When the band of the rock of GeH2 bonded to two Ge (mixed with the rock of GeH3 bonded to Ge; one mode per cell) at the reacting site after the step Ge2H6(g) → Ge2H5* + H* (at the two atoms of one dimer (bare Ge and bare Ge)) on otherwise hydrogen-saturated 2×1 silicon (001) surface (2.4 nm² supercell) is calculated with rev-vdW-DF2 (remark: not checked against measurements; the product may have lower forms), the surface-normal component of the infrared intensity per cell is 1.0 km/mol.
When the Ge_Si-Mg_Si associate in 4H-carborundum (Si_h–Si_k site pair, M(q = +1) = 3 μ_B, M(q = 0) = 2 μ_B) is calculated with HISS (remark: the pair isn't bound at some charges; such barriers missed their lab check, and real ones can be far lower), the classical hole-capture energy barrier from the crossing of the configuration-coordinate curves, initial charge 0 is 0.02 eV and the non-radiative hole-capture barrier by Marcus theory, starting from charge state 0 is 0.01 eV.